Sn3PbSe2S2 [Cmmm, orthorhombic] by SOGGA11 -> average volume per atom 25.1 A^3/atom